DFT results

Q: What does HSE06 hybrid DFT give for a tin atom occupying an arsenic lattice site in rhombohedral ordered Cs1.5Li1.5As in R-3m (1-in-8 replacement) (remark: doubtful: it includes the strain energy of another functional's geometry)?
A: The substitution energy is 2.2 eV.

Task: estimate the r2SCAN meta-GGA result for a tungsten atom occupying a tantalum lattice site in Cu3Au-type Ir3Ta (1-in-8 replacement).
Answer: substitution energy 1.7 eV

Task: estimate the r²SCAN+D3(BJ) result for a tellurium atom occupying a selenium lattice site (site 2 of 5) in triclinic Sn3Ti2Se10 in P-1 (1-in-20 replacement).
Answer: substitution energy 0.5 eV

Task: estimate the MACE-MPA-0 (machine-learned potential) result for Au substituting for Pt in RuPtAl2 in P4/mmm (1 in 8).
Answer: substitution energy 1.5 eV

Task: estimate the DFT (PBEsol) result for a tin atom occupying an antimony lattice site (3-fold site) in monoclinic BaSb3 in C2/m (1-in-24 replacement).
Answer: substitution energy 0.0 eV

Q: What does r2SCAN meta-GGA give for Hf substituting for Mo (next to 2 Mo and 6 V) in V3Mo4 in R-3 (1 in 16)?
A: The substitution energy is 0.8 eV.

Q: What does DFT (PBEsol) give for an antimony atom occupying a tellurium lattice site in monoclinic InCuSTe in Cc (1-in-8 replacement)?
A: The substitution energy is 0.9 eV.

Q: What does HSE06 hybrid DFT give for S substituting for N (site 3 of 3) in alpha-P3N5 in C2/c (1 in 30) (remark: doubtful: two programs disagree under PBEsol)?
A: The substitution energy is 4.4 eV.

Task: estimate the PET-OMAD-S (machine-learned potential) result for a lanthanum atom occupying a titanium lattice site in L12 Ir3Ti (1-in-8 replacement).
Answer: substitution energy 3.8 eV

Task: estimate the PBEsol+D3 result for a bromine atom occupying a sulfur lattice site (site 4 of 5) in triclinic ordered GaTe0.375S0.625 in P1 (1-in-10 replacement) (remark: doubtful: it includes the strain energy of another functional's geometry).
Answer: substitution energy 0.9 eV

Task: estimate the r²SCAN+SOC result for a tin atom occupying a gallium lattice site (13-fold site) in rhombohedral Ga4Co2RuY in R-3m (1-in-16 replacement) (remark: doubtful: it includes the strain energy of another functional's geometry).
Answer: substitution energy 0.9 eV

Q: What does MS2 give for an aluminum atom occupying a germanium lattice site (site 3 of 3) in orthorhombic ordered Ge0.75Si0.25 in Pmc2_1 (1-in-24 replacement) (remark: doubtful: it includes the strain energy of another functional's geometry)?
A: The substitution energy is 0.4 eV.

Task: estimate the SevenNet-0 (machine-learned potential) result for a cobalt atom occupying a nickel lattice site in tetragonal NiFeZr4 in I422 (1-in-4 replacement).
Answer: substitution energy 0.1 eV

Q: What does r2SCAN meta-GGA give for an oxygen atom occupying a boron lattice site in AlB2-type ScB2 (1-in-16 replacement)?
A: The substitution energy is -0.5 eV.

Q: What does r2SCAN meta-GGA give for a sodium atom occupying a strontium lattice site (13-fold site) in monoclinic ordered Ba2.5Sr2.5Mg in C2/m (1-in-15 replacement)?
A: The substitution energy is 0.2 eV.

Q: What does r²SCAN+SOC give for a strontium atom occupying a molybdenum lattice site (site 1 of 2) in hexagonal MoN in P6_3/mmc (1-in-16 replacement) (remark: doubtful: it includes the strain energy of another functional's geometry)?
A: The substitution energy is 1.6 eV.

Q: What does r²SCAN+D3(BJ)-ATM give for a cadmium atom occupying a bismuth lattice site in zircon-type VBiO4 (1-in-6 replacement)?
A: The substitution energy is 2.2 eV.

Task: estimate the PET-MAD-S 1.6 (machine-learned potential) result for Nb substituting for Hf (site 1 of 2) in Hf4TaSe10 in P-1 (1 in 8) (remark: doubtful: it includes the strain energy of another functional's geometry).
Answer: substitution energy 2.1 eV

Task: estimate the PBEsol+D3(BJ) result for a bismuth atom occupying an antimony lattice site in monoclinic AgBaSbSe3 in P2_1/m (1-in-4 replacement) (remark: doubtful: it includes the strain energy of another functional's geometry).
Answer: substitution energy -0.4 eV

Task: estimate the SG4 result for a bromine atom occupying a sulfur lattice site in stannite HgCu2GeS4 in I-42m (1-in-16 replacement) (remark: doubtful: it includes the strain energy of another functional's geometry).
Answer: substitution energy 0.9 eV

Task: estimate the MS0 result for a mercury atom occupying a gallium lattice site in cubic Ga6IrRuBa2 in Fm-3m (1-in-24 replacement) (remark: doubtful: it includes the strain energy of another functional's geometry).
Answer: substitution energy 0.3 eV

Q: What does HSE06 hybrid DFT give for a rhenium atom occupying a palladium lattice site in C11b PdTi2 (1-in-9 replacement)?
A: The substitution energy is 0.6 eV.

Task: estimate the HSE06 hybrid DFT result for a germanium atom occupying a nitrogen lattice site (5-fold site) in orthorhombic K2BC3N3 in Fdd2 (1-in-12 replacement).
Answer: substitution energy 3.7 eV

Q: What does rev-vdW-DF2 give for a selenium atom occupying a carbon lattice site (site 3 of 3) in monoclinic AgC4N3 in Cm (1-in-16 replacement) (remark: doubtful: it relaxed to a cell whose proportions differ from the given one's by over 8%)?
A: The substitution energy is 2.0 eV.